We ran r2SCAN meta-GGA on CaMg$_5$S$_6$ (C2/m, monoclinic) and found that its highest longitudinal-optic (LO) polar mode frequency is 406 1/cm.